DFT results

compound	symmetry	theory	volume [Å³/atom]
La2TeI2	R-3m	vdW-DF3-opt2	38
ZrTe5	Cmcm	r²SCAN+rVV10	34
MgPdZn	P4/nmm	GGA-PBEsol	16
BeMo2O7	C2	r²SCAN	11